Calculated properties

MACE-MPA-0 (machine-learned potential) run on KRbLaYTe2S2 in P2/m (remark: doubtful: the cell and its end members may not have kept one structure) finished: energy of mixing from KRbLaYTe4 and KRbLaYS4 in the P2/m structure = 42.51 meV/atom
PET-OMat-S (machine-learned potential) run on Ag2AsS3 in Imm2, -1.5% biaxial strain in the (100) plane finished: volume = 22.7 Å³/atom
DFT-PBEsol run on InAl3N4 in R3m finished: lattice constant a = 3.193 Å, lattice constant c = 31.66 Å, density = 4.487 g/cm³, mean distance to the nearest neighbour = 1.912 Å, shortest distance from In to its first shell of neighbours = 2.068 Å, longest distance from In to its first shell of neighbours = 2.166 Å
DFT (r2SCAN) run on K3AgBr3I in Cm finished: calculated band gap = 3.22 eV
DFT-PBEsol run on Cu3ZnGa2 in P4/mmm finished: density of states within about 0.2 eV of the Fermi level = 0.234 states/eV per atom
hybrid DFT (HSE06) run on Lu3LiAl2 in P4/mmm finished: density of states within about 0.2 eV of the Fermi level = 0.372 states/eV per atom
DFT (r2SCAN) run on Ti2InN in R-3m finished: phonon-limited resistivity at 300 K = 41.0 μΩ cm
DFT (r2SCAN) run on V3CN2 in Amm2 finished: volume = 9.4 Å³/atom
DFT (r2SCAN) run on ScRh2Ni in P4/mmm finished: resistivity from phonons at 300 K (in the basal plane) = 16.48 μΩ cm, resistivity from phonons at 300 K (along c) = 15.41 μΩ cm, electron-phonon coupling constant λ = 0.398, electrons' mean free path at 300 K = 4.963 nm
DFT-PBEsol run on sodium telluride (Na2Te) in P4/nmm finished: calculated smallest direct gap = 1.600 eV
DFT (LDA) run on CaZrIr in P4/nmm finished: formation energy = -0.55 eV/atom
optB88-vdW run on MgPtPdSi in Pmmm (remark: doubtful: it includes the strain energy of another functional's geometry) finished: formation energy = -0.50 eV/atom